Simulation summary

1. InGeTe3 (P-31m): HSE06 computed Eg (direct) 1.28 eV